Formula, System, Method, Remark, Activation energy from the adsorbed state [eV], E_TS relative to the separated reactants [eV], Transition-state energy relative to the adsorbed products [eV]
OH-terminated α-cristobalite SiO2(101) with 4.9 OH nm⁻² as single silanols, "reaction O-InEt2* + H2O → O-InEt(OH)* + C2H6 (co-reactant's ligand exchange; following O-H* + InEt3 → O-InEt2* + C2H6; the grafted In is bonded to one O and one OH of the surface), simulation cell of area 1.63 nm²", RPBE//r2SCAN+rVV10, r2SCAN+rVV10 missed its lab check on barriers, 1.13, 0.67, 1.24